Computed values

Within dielectric-dependent range-separated hybrid r2SCAN, O-site Cl in free-standing BiOCl single layer is found to have a lowest-energy charge state for a mid-gap Fermi level of 1 e, a largest stable q (signed) of 1 e and a lowest accessible stable charge state q of -1 e. an adatom of In on free-standing monolayer 2H-MoTe2 was studied in dielectric-dependent range-separated hybrid r2SCAN (remark: a charge is only barely stable), where its lowest-energy charge state for a mid-gap Fermi level equals 1 e, its largest stable q (signed) equals 1 e and its lowest accessible stable charge state q equals -1 e. Within rev-vdW-DF2, an adatom of Sn on free-standing monolayer 2H-WSe2 is found to have a lowest-energy charge state for a mid-gap Fermi level of 0.00 e. free-standing 2H-MoSe₂ monolayer with Cu at the Mo site was studied in dielectric-dependent range-separated hybrid r2SCAN (remark: a charge is only barely stable), where its lowest-energy charge state for a mid-gap Fermi level equals 0.00 e, its largest stable q (signed) equals 1 e and its lowest accessible stable charge state q equals -2 e. Within HSE06 hybrid DFT, an adatom of In on free-standing monolayer 2H-MoS2 is found to have a lowest-energy charge state for a mid-gap Fermi level of 1 e, a largest stable q (signed) of 1 e and a lowest accessible stable charge state q of 0.00 e. Within dielectric-dependent range-separated hybrid r2SCAN, H_S defect in a free-standing 1T-HfS₂ monolayer is found to have a lowest-energy charge state for a mid-gap Fermi level of 1 e, a largest stable q (signed) of 1 e and a lowest accessible stable charge state q of 0.00 e. Within rev-vdW-DF2, chlorine occupying one sulfur site in a single layer of 2H-WS₂ in vacuum with both in-plane lattice constants expanded by 4% is found to have a lowest-energy charge state for a mid-gap Fermi level of 1 e. Within HSE06 hybrid DFT, neighbouring Ge_B + V_N pair in unsupported monolayer h-BN is found to have a lowest-energy charge state for a mid-gap Fermi level of 0.00 e, a largest stable q (signed) of 1 e and a lowest accessible stable charge state q of -1 e. Within r2SCAN+rVV10, one O adatom on the Se-terminated face of free-standing Janus MoSSe monolayer (2H phase) is found to have a lowest-energy charge state for a mid-gap Fermi level of 0.00 e. Within HSE06 hybrid DFT, one W adatom on the S-terminated face of free-standing Janus WSSe monolayer (2H phase) is found to have a lowest-energy charge state for a mid-gap Fermi level of 0.00 e, a largest stable q (signed) of 1 e and a lowest accessible stable charge state q of -1 e. 1T-SnS₂ (monolayer, free-standing), defect: Bi adatom was studied in r2SCAN+rVV10 (remark: a further charge may be stable), where its lowest-energy charge state for a mid-gap Fermi level equals 1 e. C_Se defect in a free-standing 1T-PtSe₂ monolayer was studied in HSE06 hybrid DFT (remark: a charge is only barely stable), where its lowest-energy charge state for a mid-gap Fermi level equals 0.00 e, its largest stable q (signed) equals 0.00 e and its lowest accessible stable charge state q equals -1 e.